Calculated properties

[SevenNet-0 (machine-learned potential)] TiRuCoAl (F-43m): lowest Γ-point phonon frequency excluding acoustic modes (imaginary reported as negative) = 114.7 cm⁻¹
[DFT-r2SCAN] Mg3Ir2PdIn3 (P-62m), (10-10) surface, 13.3 Å film: surface energy γ = 1.32 J/m^2
[DFT-PBEsol] Pb2ZrTiO6 (P4mm), neutral Li interstitial, 30-atom cell, from the pure elements: E_f = -0.22 eV
[MACE-MPA-0 (machine-learned potential)] Sr2PdZn5 (P21/m), Cu substituting for Zn (3-fold site), 1 in 20: energy of substitution = 0.42 eV
[r2SCAN+SOC] Pd5Au2Cu (I4/mmm), Pt substituting for Au, 12.5% Pt: electronic DOS in a window of about ±0.4 eV centered on the Fermi energy = 1.024 states/eV per atom
[r2SCAN+D3(BJ)-ATM] Ca2MgSe3 (Immm): enthalpy of formation = -2.04 eV/atom
[vdW-DF2] PtV2S6, W substituting for V in a sheet, 1 in 6: work function = 5.56 eV
[MACE-MPA-0 (machine-learned potential)] CaTiF6 (C2/m), Y on the Ca site (YCa), 1 of 4 replaced: energy of substitution = -1.40 eV
[r2SCAN+rVV10+SOC] Mg3Pb4Se7 (C2/m), (100) surface plane, 8.3 Å thin film (remark: doubtful: it includes the strain energy of another functional's geometry): surface energy γ = 0.45 J/m^2
[DFT-r2SCAN] Ta2W2C3Si (C2/m), (010) surface, 6.1 Å film (remark: doubtful: it includes the strain energy of another functional's geometry): surface energy γ = 2.30 J/m^2
[HSEsol] CaNiO3 (I4/mcm), (100) surface plane, 7.6 Å thin film: total magnetic moment per atom = 0.27 μB/atom
[DFT-r2SCAN] InGaAsSb (P4mm), (110) surface plane, 13.4 Å thin film: work function = 4.35 eV
[DFT-PBEsol] Mg2NiO3 (P-3m1), (11-20) surface plane, 6.0 Å thin film: total magnetic moment per atom = 0.31 μB/atom
[DFT-PBEsol] Sc6InGaAl4N12 (Cm) (remark: doubtful: it relaxed to a cell whose proportions differ from the given one's by over 8%): volume per atom = 12.7 Å³/atom
[N12] Pd2Pt2Ni4Si3Ge (Pm): electronic DOS in a window of about ±0.4 eV centered on the Fermi energy = 0.212 states/eV per atom
[DFT-r2SCAN] A15 Nb3Pt (Pm-3n), Pb on the Nb site (PbNb), 1 of 24 replaced: electronic DOS in a window of about ±0.4 eV centered on the Fermi energy = 0.915 states/eV per atom
[DFT-r2SCAN] K4CdBr6 (R-3c), neutral Br vacancy (VBr), periodic cell with 44 atoms: maximum host-atom displacement = 0.318 Å
[DFT-PBEsol] LaPt2Zn2 (I4/mmm), Ni on the Zn site (NiZn), 1 of 10 replaced: electronic DOS in a window of about ±0.4 eV centered on the Fermi energy = 0.488 states/eV per atom
[DFT-PBEsol] ScCoTiSi2 (C2/m): Debye temperature from elastic wave velocities = 605.6 K
[DFT-r2SCAN] V5Au (P2/m): Debye temperature from elastic wave velocities = 398.9 K
[HISS] Pt5S3Se6Te (P3m1), neutral Se-on-S antisite (site 3 of 3), 45-atom cell: electronic DOS in a window of about ±0.4 eV centered on the Fermi energy = 0.163 states/eV per atom
[SOGGA] Ti2GaC (R3m), (11-20) surface plane, 9.1 Å thin film: work function = 2.94 eV
[optB88-vdW] Ag3Zn4Al4 (P-1), neutral Ag vacancy (VAg) (next to 2 Ag, 5 Al and 5 Zn), periodic cell with 33 atoms: electronic DOS in a window of about ±0.4 eV centered on the Fermi energy = 0.316 states/eV per atom
[PET-OMat-S (machine-learned potential)] U2Ir2Sn (P4/mbm), (100) surface plane, 11.4 Å thin film: surface energy γ = 1.50 J/m^2